Q: What does r2SCAN give for a Zn atom (neighbours O at 1.92, 2.07, 2.08 and 2.11 Å; nearest metal Zn at 2.86 Å; 4.23 Å from the defect) at an O vacancy holding one H (charge 0; as H on metal; the missing O was bonded to 2 Ga and 1 Zn; nearest metals Zn at 1.7 Å, Ga at 2.1 Å, Ga at 2.5 Å, Ga at 3.0 Å and Ga at 3.2 Å) in amorphous Ga-Zn-O with Ga:Zn = 2:1 (remark: not checked against measurements; a learned potential made the glass; it may ionize in a larger cell; the isotropic part lacks core polarization; this form is never the stable one in HSE06)?
A: The A_iso(⁶⁷Zn) is 6.9 MHz, the ⁶⁷Zn HFC tensor principal value of least magnitude is 6.8 MHz, the ⁶⁷Zn hyperfine principal value (intermediate in magnitude) is 6.9 MHz and the largest-magnitude principal component of the zinc-67 hyperfine interaction is 7.1 MHz.

Task: estimate the r2SCAN result for a Zn atom (neighbours O at 1.94, 1.97, 2.04 and 2.05 Å; nearest metal Ga at 3.18 Å; 5.08 Å from the defect) at an O vacancy holding one H (charge 0; as H on metal; the missing O was bonded to 2 Ga and 1 Zn; nearest metals Ga at 1.9 Å, Ga at 2.1 Å, Zn at 2.5 Å, Zn at 2.8 Å and Zn at 2.8 Å) in amorphous Ga-Zn oxide (Ga:Zn = 1:5) (remark: not checked against measurements; a learned potential made the glass; it may ionize in a larger cell; the isotropic part lacks core polarization; this form is never the stable one in HSE06).
Answer: A_iso(⁶⁷Zn) 8.5 MHz, ⁶⁷Zn HFC tensor principal value of least magnitude 8.1 MHz, ⁶⁷Zn hyperfine principal value (intermediate in magnitude) 8.3 MHz and largest-magnitude principal component of the zinc-67 hyperfine interaction 9.1 MHz